Computed values

With LDA, we obtain for SeSn$_2$Te$_2$ (space group R-3m) a calculated band gap of 0.00 eV. With r2SCAN, we obtain for the (110) surface of AgZnTe2 (space group I-42d) (4.4 Å film) a surface energy of 0.31 J/m².